Computed values

Calculations on monoclinic Ag<sub>2</sub>PuBr<sub>6</sub> (No. 14) with r2SCAN+rVV10 yield a hole mass (along b) of 1.6 m_e, a hole mass (at 17° from [10−1]) of 1.7 m_e and a hole mass (at 21° from the normal to the ab plane) of 9.1 m_e.

With DFT-r2SCAN, we obtain for triclinic Ca<sub>2</sub>Zn(PO<sub>4</sub>)<sub>2</sub>·2H<sub>2</sub>O (No. 2) a hole mass (at 17° from a) of 1.6 m_e, a hole mass (at 9° from b) of 2.8 m_e and a hole mass (at 13° from the normal to the ab plane) of 5.5 m_e.